Formula, System, Method, Quadrupole coupling eQVzz/h of ⁶⁹Ga [MHz], Net spin on the atom (in its Voronoi cell) [electrons]
β-gallium(III) oxide, "lithium on the gallium site (Li_Ga), charge 0, spin 1, on the Ga site with 4 O at a mean 1.84 Å, about C1 symmetry, nucleus: Ga with 6 O at 1.93 to 2.06 Å, 2.02 Å from the atom with the most spin, mean of 2 alike", DD-PBE0 on HSE06 geometries, 13.8, -0.007